1. YAl2Si2 (P-3m1, No. 164): DFT-r2SCAN bulk elastic modulus 83 GPa
2. ScCu5Zn2 (P4/mmm, No. 123): DFT-r2SCAN bulk elastic modulus 122 GPa
3. Li4Ba3As4 (Immm, No. 71): DFT-r2SCAN bulk elastic modulus 39 GPa
4. LaMg6Ag2 (P4/mmm, No. 123): DFT-r2SCAN bulk elastic modulus 48 GPa
5. NiPdO3 (Imm2, No. 44): r2SCAN+U bulk elastic modulus 159 GPa
6. CuScOTe (P4/nmm, No. 129): DFT-r2SCAN bulk elastic modulus 89 GPa
7. MnSeO3 (Pnma, No. 62): r2SCAN+U bulk elastic modulus 88 GPa
8. Pt2Si (P-62m): DFT-r2SCAN bulk elastic modulus 218 GPa